Calculated properties

cubic BN (F-43m) with Ge on 6.25% of the N sites (5.3×10²¹ cm⁻³), periodic array of neutral dopants, at the undoped r2SCAN lattice, site symmetry -43m, no spin-orbit coupling by r2SCAN meta-GGA (remark: not checked against measurements; another form is close in energy, and other methods may prefer it; its carriers are neither clearly free nor bound; the valence band edge is ill-defined) => ΔE_VBM (doped − undoped, lowest sublevel, maj. spin) -0.769 eV, spectral weight of the lowest level of the split valence band edge (majority spin) 59 %, doping-induced energy shift of the second-lowest VBM sublevel, majority spin 2.047 eV, spectral weight of the second-lowest VBM-derived level (majority spin) 34 %
Cd-doped GaAlAs2 (P-4m2, 1.4×10²¹ cm⁻³, 12.5% of Ga sites substituted), long-range-ordered alloy, regularly spaced neutral dopants, constrained to the pristine r2SCAN cell, no SO coupling by r2SCAN meta-GGA (remark: not checked against measurements) => doping-induced shift of the lowest sublevel of the split valence band edge -0.646 eV, spectral weight of the lowest sublevel of the split valence band edge 9 %, dopant-induced energy shift of the second-lowest-lying state split from the valence-band edge 0.172 eV, SW of the 2nd-lowest VBM sublevel 89 %